{"formula": "Cr1 N3 Sr2", "sg": "P1̄", "case": "T/K = 300", "xc": "r²SCAN", "lattice thermal conductivity (kL) [W m⁻¹ K⁻¹]": 4.3, "isotopically pure lattice thermal conductivity [W m⁻¹ K⁻¹]": 4.3, "lattice contribution to the thermal conductivity with 100 nm grains [W m⁻¹ K⁻¹]": 2.9, "lattice thermal diffusivity (D_lat) [mm²/s]": 2.1, "heat capacity at constant volume (Cv) [MJ/(m³ K)]": 2.07, "heat-capacity-weighted phonon–phonon linewidth in per cent of frequency": 2.0}